Computed values

- CaZnLaAg (space group P4mm): PET-OMat-S (machine-learned potential) lowest Γ-point phonon frequency excluding acoustic modes (imaginary reported as negative) 77.76 1/cm
- Na2AlGaSe4 (space group I-42m): DFT-PBEsol lowest Γ-point phonon frequency excluding acoustic modes (imaginary reported as negative) 75.28 1/cm, mean high-frequency relative permittivity 6.398, zero-frequency electronic refractive index (directional average) 2.529, birefringence (n<sub>e</sub> − n<sub>o</sub>) 0.299
- tetragonal MgY<sub>2</sub>Al<sub>7</sub> (space group P-4m2): DFT-PBEsol lowest Γ-point phonon frequency excluding acoustic modes (imaginary reported as negative) 53.71 1/cm, e-ph resistivity at 300 K (I ∥ ab) 40.05 micro-ohm cm, c-axis resistivity due to electron-phonon scattering at 300 K 36.42 micro-ohm cm, dimensionless electron–phonon coupling λ<sub>el</sub>-ph 0.548, mean free path of electrons at 300 K 4.816 nm
- orthorhombic TaWNb<sub>2</sub>C<sub>4</sub> (space group Pmm2): PET-OMat-S (machine-learned potential) lowest Γ-point phonon frequency excluding acoustic modes (imaginary reported as negative) 136.0 1/cm
- K2ZnPbO4 (space group P2/m): SevenNet-l3i5 (machine-learned potential) lowest Γ-point phonon frequency excluding acoustic modes (imaginary reported as negative) 78.90 1/cm
- monoclinic Pd<sub>2</sub>CuZn (space group C2/m): DFT-HSE06 lowest Γ-point phonon frequency excluding acoustic modes (imaginary reported as negative) 110.8 1/cm
- Ba3In2O6 (space group I4/mmm): DFT-HSE06 lowest Γ-point phonon frequency excluding acoustic modes (imaginary reported as negative) 57.59 1/cm
- V5Al (space group Cmmm), at 10 GPa: PET-OMat-S (machine-learned potential) lowest Γ-point phonon frequency excluding acoustic modes (imaginary reported as negative) 155.2 1/cm